{"compound": "Ta2AlW6Ti3", "space_group": "Imm2", "method": "r2SCAN+SOC", "theoretical VBM–CBM gap [eV]": 0.0}
{"compound": "trigonal Ba₂SrBi₂", "space_group": "P3̄m1", "method": "AFQMC", "atomisation energy per atom [eV/atom]": 3.115}
{"compound": "trigonal CaScPt₂Ga₂", "space_group": "P3̄m1", "system": "lattice fixed to that of SrScPt₂Ga₂", "method": "HSE06 hybrid DFT", "N(E) within ~0.2 eV of EF [states/eV per atom]": 0.541}
{"compound": "Hf3TiZr4N2", "space_group": "Fmmm", "method": "r2SCAN meta-GGA", "D_calc [g/cm^3]": 8.992, "mean nearest-neighbour distance [Å]": 2.388, "lattice parameter a [Å]": 8.628, "unit-cell parameter b [Å]": 8.995, "c [Å]": 9.292, "avg. distance from Hf to its 2 NNs [Å]": 2.241}
{"compound": "AuBiO4", "space_group": "I-4", "method": "DFT (PBEsol)", "remark": "doubtful: the gap is so narrow that the bands may be crossed or inverted", "theoretical VBM–CBM gap [eV]": 0.1}
{"compound": "hexagonal SrMgAl₄", "space_group": "P6/mmm", "system": "under uniaxial strain of +2% in the [112̄0] direction", "method": "r2SCAN meta-GGA", "N(E) within ~0.2 eV of EF [states/eV per atom]": 0.479}
{"compound": "trigonal SnPb₂Se₃", "space_group": "P3̄m1", "method": "r2SCAN meta-GGA", "mean atomic volume [A^3/atom]": 29}
{"compound": "orthorhombic CsNa₂Bi", "space_group": "Pmmn", "system": "at a pressure of 6 GPa", "method": "OFR2", "mean atomic volume [A^3/atom]": 27}
{"compound": "rhombohedral Cs₄BeAs₂", "space_group": "R3̄m", "method": "r2SCAN+D3(BJ)-ATM", "wavenumber of the lowest-lying optical phonon at the Brillouin zone centre (negative if imaginary) [cm^-1]": 32.01, "average ε∞": 4.602, "directionally averaged long-wavelength refractive index": 2.145}
{"compound": "tetragonal MnNi₂CuN", "space_group": "P4/mmm", "method": "HSE06 hybrid DFT", "remark": "not the ground state", "net magnetic moment μ [μB per atom]": 1.0}
{"compound": "hexagonal SrRh₃Sn₂", "space_group": "P6mm", "method": "PET-OMat-S (machine-learned potential)", "G_Hill [GPa]": 54.87, "Hill-averaged Young's modulus [GPa]": 140.3, "stiffness matrix element C11 [GPa]": 154.3, "stiffness matrix element C12 [GPa]": 55.53, "stiffness matrix element C13 [GPa]": 82.39, "stiffness matrix element C33 [GPa]": 232.2}
{"compound": "monoclinic CuInZrSe₃", "space_group": "P2₁/m", "method": "r2SCAN+rVV10", "E_form [eV/atom]": -0.9}
{"compound": "cubic HfAl₇", "space_group": "Fm3̄m", "method": "PET-OMat-S (machine-learned potential)", "K0 [GPa]": 100}
{"compound": "tetragonal CaCuO₂", "space_group": "P4/mmm", "system": "(100) in-plane biaxial strain of +2%", "method": "r2SCAN meta-GGA", "N(E) within ~0.2 eV of EF [states/eV per atom]": 0.174, "average band velocity magnitude at EF [10⁵ m/s]": 6.805, "strain energy [meV atom⁻¹]": 6.551, "average in-plane normal stress (+ tensile, − compressive) [GPa]": 4.308}
{"compound": "HfZr3O8", "space_group": "P1", "method": "HSE06 hybrid DFT", "theoretical VBM–CBM gap [eV]": 5.3}
{"compound": "tetragonal K₂RuO₂Cl₄", "space_group": "I4/mmm", "method": "M06-2X", "theoretical VBM–CBM gap [eV]": 6.0}